CsZnCuSe2 (Cmme) was studied in r2SCAN meta-GGA, where its ΔEf equals -0.86 eV per atom.
Ru5Ge (P-3m1) was studied in DFT-LDA, where its ΔEf equals 0.24 eV per atom.